Computed values

r2SCAN+U+rVV10 predicts that W2MgO6 in Pmn2_1 has a rigidity modulus of 83 GPa and a Young modulus of 209 GPa. r2SCAN predicts that Ag2Pt3 in R-3m (remark: the magnetic order is undecided) has a largest local moment of 0.24 μB, a saturation magnetization of 0.00 T, an absolute value of the spin polarization at E_F of 0.00 % and a min(E_non-FM) − E_FM of -2 meV per magnetic atom. HSEsol predicts that W2Cd2Li2O9 in P-3c1 has a magnetic moment of 0.00 μB/atom. r2SCAN+rVV10 predicts that zinc-blende MgSe has a self-trapping energy of the hole polaron of 0.11 eV and a position of the hole polaron level relative to the valence band edge of 0.68 eV.